| formula | symmetry | system | theory | remark | log10 of the solubility in C atoms per host atom (100 °C) | log10 of the solubility in C atoms per host atom (400 °C) | log10 of the solubility in C atoms per host atom (800 °C) |
|---|---|---|---|---|---|---|---|
| Nb | Im-3m | C trapped at a vacancy, vacancies in equilibrium, under 1 bar each of CH4 and H2, if no compound forms | RPBE on rescaled r2SCAN geometries | not checked against measurements | -26.4 | -11.7 | -4.6 |